First-principles data

Compound	Case	Functional	Remark	Interatomic distance between the attacked and leaving silicon atoms [Å]	Si–Br distance (attacked atom to the molecule's Br) [Å]	Distance between the attacking molecule's bromine and the transferring hydrogen [Å]	Distance between the leaving Si and the transferred H [Å]
hydrogenated amorphous silicon carbide (a-SiC:H, 42 at.% H, Si₄₀C₄₄H₆₀ cell)	reaction Si-Si + HBr → Si-Br + H-Si of one molecule with one Si-Si bond, at one 2.39 Å bond picked as typical, with the attacked Si bonded to 1 H, 2 C and 1 Si, and the leaving Si to 2 C and 2 Si at angles of 95°, 115° and 130° to the bond, in the product	r2SCAN+rVV10	the glass is a bond-switching model	3.67	2.23	2.53	1.47